{"compound": "zinc-blende GaAs", "space_group": "F-43m", "system": "Be on Ga's site next to a vacancy of As, charge +1, spin 1/2, about Cs symmetry, nucleus: As with 4 Ga at 2.45 to 2.46 Å, 6.19 Å from the atom with the most spin", "method": "r²SCAN on HSE06 geometries", "remark": "this charge is never the stable one; the isotropic part lacks core polarization; in a test radical the isotropic part was over 25% off the all-electron value", "⁷⁵As isotropic hyperfine coupling constant a_iso [MHz]": 30.0, "⁷⁵As anisotropic HFCC (A∥ − A_iso)/2 [MHz]": 4.79}